PET-MAD-S 1.6 (machine-learned potential) run on Y3Sn4 in Cmcm, #63 finished: elastic Debye temperature θD = 256.5 K